First-principles data

At the r2SCAN level, Ba₅Ta₂O₁₀ (C2/m) shows a net moment of 0.0 μB/atom.
According to PBE, the (10-17) surface of KZrSe2 (R-3m) has a work function of 2.3 eV.